First-principles data

| crystal | case | theory | remark | result |
|---|---|---|---|---|
| scission of a ring bond in cyclo[CCCCHCHCH]*, yielding CCHCHCHCC*, on Ir(111) | - | harmonic transition-state theory on optB88-vdW//rev-vdW-DF2 | the same calculation in rev-vdW-DF2 missed its lab check on barriers | decadic logarithm of the forward rate coefficient in s⁻¹ at 200 °C 2.5; decadic logarithm of the forward rate coefficient in s⁻¹ at 300 °C 4.4; decadic logarithm of the forward rate coefficient in s⁻¹ at 400 °C 5.7; 300 °C reverse rate constant, log10(k/s⁻¹) -1.8 |
| RhH(CO)3* → Rh(CO)3* + H* on Rh(111) | - | harmonic transition-state theory on RPBE//rev-vdW-DF2 | - | decadic logarithm of the forward rate coefficient in s⁻¹ at 200 °C 9.8; decadic logarithm of the forward rate coefficient in s⁻¹ at 300 °C 10.4; decadic logarithm of the forward rate coefficient in s⁻¹ at 400 °C 10.7; log10 of the reverse rate constant in s⁻¹ at 300 °C, per site at unit coverages 9.6 |
| the reaction BN(C(CH3)(NCH3))(CH3)* → Me-amd* + B* on Ru(10-11) | Me-amd: N,N'-dimethylacetamidinate | harmonic transition-state theory on rev-vdW-DF2 | this method missed its lab check on barriers | decadic logarithm of the forward rate coefficient in s⁻¹ at 200 °C 1.9; decadic logarithm of the forward rate coefficient in s⁻¹ at 300 °C 3.7; decadic logarithm of the forward rate coefficient in s⁻¹ at 400 °C 5.0; log10 of the reverse rate constant in s⁻¹ at 300 °C, per site at unit coverages 3.9 |
| the reaction MoOF4* + BH2* → MoOF3* + BH2F* on Mo(110) | - | harmonic transition-state theory on r2SCAN+rVV10//rev-vdW-DF2 | the same calculation in rev-vdW-DF2 missed its lab check on barriers | log10 of the forward rate constant in s⁻¹ at 200 °C, per site at unit coverages 1.5; log10 of the forward rate constant in s⁻¹ at 300 °C, per site at unit coverages 3.5; log10 of the forward rate constant in s⁻¹ at 400 °C, per site at unit coverages 4.9; log10 of the reverse rate constant in s⁻¹ at 300 °C, per site at unit coverages 2.4 |